First-principles data

formula & symmetry & case & functional & remark & calculated electronic band gap [eV] \\
\hline
rhombohedral MgAgCl$_{3}$ (magnesium silver chloride) & R-3, #148 & (11-20)-oriented surface, 6.5 Å film & HSE06 hybrid DFT & - & 4.7 \\
trigonal Zr$_{3}$MoAl$_{2}$N$_{2}$ (zirconium molybdenum aluminum nitride) & P3m1, #156 & - & HSE06 hybrid DFT & - & 0.0 \\
monoclinic ordered In$_{2}$S$_{1.5}$Se$_{1.5}$ & Pm, #6 & - & sX-LDA & - & 0.9 \\
Ca3La4 & - & (101) film, about 11 Å thick ({771} on the underlying cubic axes) & HSE06 hybrid DFT & - & 0.0 \\
Pd-Zn compound Pd$_{2}$Zn$_{5}$ & - & (100) film, about 13 Å thick & r2SCAN meta-GGA & - & 0.0 \\
tetragonal SrCoZnP (strontium cobalt zinc phosphide) & P4/nmm, #129 & (101)-oriented surface, 3.5 Å film & PBEsol+DMFT & - & 0.0 \\
Ti2AgAl3 & P3m1 & (11-20) surface, 8.7 Å film & DFT (PBEsol) & - & 0.0 \\
tetragonal VNi$_{5}$P (vanadium nickel phosphide) & P4/mmm, #123 & - & DFT-LDA & - & 0.0 \\
tetragonal V-Co compound VCo$_{8}$(110) surface & I4/mmm, #139 & 10.4 Å film & r2SCAN meta-GGA & doubtful & 0.0 \\
orthorhombic LaAuZn$_{2}$Si (lanthanum gold zinc silicide) & Imm2, #44 & - & HSE06 hybrid DFT & - & 0.0 \\
tetragonal Ta-Co-Ni compound TaCo$_{2}$Ni(100) surface & I-4m2, #119 & 3.6 Å film & HSE06 hybrid DFT & - & 0.0 \\
monoclinic YbFeGe (ytterbium iron germanide) & C2/m, #12 & - & HISS & - & 0.0 \\